First-principles data

According to RPBE, a neutral missing Au atom (site 2 of 3) in Au5CuSn6 (space group P-3m1, no. 164) (36 atoms per supercell) has a DOS within ~0.4 eV of E_F of 0.339 states/eV per atom. At the DFT-LDA level, InGaSe2 (space group R3m, no. 160) shows a bulk elastic modulus of 31 GPa. At the DFT (PBEsol) level, a (010)-oriented surface of rubidium aluminate (RbAlO2) (space group Pna2_1, no. 33) (film 8.0 angstroms in thickness) shows a calculated direct gap E_g,dir of 2.773 eV. According to r2SCAN+rVV10, the (010) surface of Hf2VCN2 (space group Imm2) (8.9 Å film) (remark: not the ground state; doubtful) has a DOS within ~0.2 eV of E_F of 0.324 states/eV per atom. At the DFT (PBEsol) level, CsCl-type AlRu (remark: doubtful: it includes the strain energy of another functional's geometry) shows an E_f of -0.63 eV atom⁻¹. Measurements on it find a formation enthalpy of -120 kJ/mol. At the PET-OMat-S (machine-learned potential) level, a neutral missing Te atom in FeGa2Te4 (space group P-42m, no. 111) (28-atom supercell, elemental reference states) (remark: not the ground state) shows a formation enthalpy of 2.13 eV. According to DFT (PBEsol), Hf4CN (space group Cmmm) has a lattice parameter a of 7.521 Å, a cell length b of 7.538 Å, a cell parameter along the c axis of 3.273 Å, a ρ_calc of 13.24 g/cm3, an average distance from each atom to its closest neighbor of 2.231 Å and a shortest interatomic distance d_min of 2.226 Å. According to DFT (PBEsol), the (0001) MgNi4S6 surface (space group R-3, no. 148) (film 10.7 angstroms in thickness) has an E_vac − E_F of 5.11 eV. At the PET-MAD-S 1.6 (machine-learned potential) level, a neutral missing C atom in Ge5C (space group P3m1, no. 156) (24-atom supercell, Ge-rich conditions) shows a formation enthalpy of 1.14 eV. According to DFT (PBE), the (0001) InGaO3 surface (space group R-3, no. 148) (film 14.1 angstroms in thickness) has an ionisation energy of 6.15 eV. According to r2SCAN meta-GGA, NaLiTaNbO6 (space group R3) has an E_f of -2.81 eV atom⁻¹. According to PBE+D3, a neutral H interstitial in LiLa4AuO8 (space group Cmmm) (28-atom cell) has a net μ_spin per cell of 1 Bohr magnetons and a largest local magnetic moment (spin contribution) of 0.402 Bohr magnetons. At the PBE+D3(BJ) level, a neutral missing In atom (site 3 of 3) in In3GaSe4 (space group P3m1, no. 156) (32 atoms per supercell) shows a mean radial shift ⟨Δr⟩ of the defect's first neighbours (negative if inward) of -0.761 Å and a largest host-atom relaxation distance of 1.347 Å. According to DFT-LDA, a neutral H interstitial in Hf2ZrS5Te (space group P3m1) (36-atom cell, from the pure elements) (remark: doubtful: it includes the strain energy of another functional's geometry) has a formation enthalpy of 0.23 eV. At the SevenNet-l3i5 (machine-learned potential) level, the (110) Li2AgIn surface (space group F-43m, no. 216) (film 4.6 angstroms in thickness) shows a surface energy σ of 0.51 J m-2. At the DFT (PBEsol) level, the (111) Cu3Au-type ZrIr3 surface (film 9.2 angstroms in thickness) (remark: doubtful: it includes the strain energy of another functional's geometry) shows a surface energy σ of 2.81 J m-2. According to DFT (PBEsol), ZB indium arsenide (remark: doubtful: the k-mesh, or the interpolation on it, may be too coarse) has a longitudinal wave speed c_L in a polycrystal of 3.806 km s⁻¹, a transverse elastic wave velocity in the polycrystal of 1.831 km s⁻¹ and a Debye temperature derived from elastic moduli of 201.2 K. Experiment gives it a longitudinal speed of sound of 4.28 km/s, a transverse speed of sound of 2.35 km/s and a Debye temperature of 249 K (sphalerite). According to DFT (PBEsol), the (111) surface of Mg2OsH6 (space group Fm-3m) (11.5 Å film) has a slab thickness d between the centres of the outermost atoms of 9.808 Å and a shortest interatomic distance d_min of 1.695 Å. At the PBE+D3(BJ) level, the (010) Li2GaAlO4 surface (space group C2/m, no. 12) (film 5.7 angstroms in thickness) shows an electron affinity of 3.04 eV. At the DFT-LDA level, As substituting for Se in MoTaS3Se (space group P3m1) (1 in 4) (remark: doubtful: it includes the strain energy of another functional's geometry) shows an energy of substitution of 1.53 eV. According to rev-vdW-DF2, an isolated sheet of PtSnMoSe6 (space group R3, no. 146) (1 monolayer) has an average distance from each atom to its closest neighbor of 2.525 Å, a distance between the outermost atomic planes of 2.875 Å and a lattice parameter a of 6.547 Å. According to DFT (PBEsol), the (100) InGa2P2As surface (space group Imm2, no. 44) (film 6.1 angstroms in thickness) has an ionisation energy of 5.20 eV. According to HSE06 hybrid DFT, AlIn3N2P2 (space group Cm, no. 8) (remark: doubtful: it includes the strain energy of another functional's geometry) has an In2NP–Al2NP mixing energy (Pmc21 endmembers as reference) of 44.87 meV per atom. According to HSE06 hybrid DFT, Hg at the Al position in AlB2P3 (space group Cmc2_1, no. 36) (1 out of 12) (remark: doubtful) has a net μ_spin per cell of 1 Bohr magnetons.